DFT results

[ωB97M-V/C-PCM//B3LYP-D4] Zr(OH)3-NH2 + H3PO4 reaction in water (Zr–N cleavage, cluster model of an oxidized Zr nitride surface), with 3 more explicit water molecules and 1 mol dm⁻³ etchant, entering group attaches to the metal first, not the most favourable route found (remark: this method missed its lab check; rough, as a constrained structure stands in for a saddle; the metal has fewer neighbors than in many solids, so may react far more easily than its film; the metal may hold too few waters; ωB97M-V's barriers on metals are below measured ones): Gibbs energy barrier at 25 °C (largest rise from the reactants or any minimum reached first) = 63.8 kJ/mol
[r2SCAN-D4/SMD//B3LYP-D4] Si–Ge bond cleavage in SiH(OH)2-GeH3 (a cluster model of SiGe) by OH⁻ in aqueous solution, 3 additional explicit water molecules, 1 M etchant, associative mechanism (remark: this method missed its lab check; ωB97M-V's barriers for Ge and SiGe are far above those from measured etch rates): Gibbs energy barrier at 25 °C (largest rise from the reactants or any minimum reached first) = 48.4 kJ/mol, log10 of the Eyring rate per bond in s⁻¹ (25 °C, 1 mol/L of etchant) = 4.3
[r2SCAN-D4/SMD//B3LYP-D4] Si-Cl hydrolysis (aq., NH3-assisted, Si(SiH3)3-Cl cluster for post-halogen-etch Si), 3 additional explicit water molecules, 1 M etchant, associative mechanism (remark: this method missed its lab check; rough, as its top isn't a saddle): Gibbs energy barrier at 25 °C (largest rise from the reactants or any minimum reached first) = 31.1 kJ/mol, log10 of the Eyring rate per bond in s⁻¹ (25 °C, 1 mol/L of etchant) = 7.4
[r2SCAN-D4/SMD//B3LYP-D4] SiH2-Si + F⁻ reaction in water (Si–Si cleavage, (100)-like edge of the H-capped Si10 cage), microsolvated by 3 additional H2O, c(etchant) = 1 mol/L, direct path without an adduct (remark: this method missed its lab check): Gibbs energy barrier at 25 °C (largest rise from the reactants or any minimum reached first) = 92.4 kJ/mol, log10 of the Eyring rate per bond in s⁻¹ (25 °C, 1 mol/L of etchant) = -3.4